Simulation summary

Compound & Symmetry & Method & Volume scaling exponent of the magnetic moment & Bulk modulus B [GPa] \\
\hline
Ba3BiFe2O9 & P-3m1, #164 & r2SCAN+U & 0.15 & 143 \\
Mn2TiS4 & Cm, #8 & DFT (r2SCAN) & 0.35 & 59.3 \\
La2Ni3IrSi4 & P-4m2, #115 & DFT (r2SCAN) & 3.62 & 136 \\
La2Y5Sc2 & P-1, #2 & DFT (r2SCAN) & 2.48 & 34.6 \\
Mn3Au11 & C2/m, #12 & DFT (r2SCAN) & 0.25 & 141 \\
Cr5Se6S2 & P-3m1, #164 & DFT (r2SCAN) & 0.43 & 54.4 \\
MgNiCoO4 & Imma, #74 & r2SCAN+U & 3.09 & 187 \\
ZrCo6As4 & P-6m2, #187 & DFT (r2SCAN) & 2.25 & 168 \\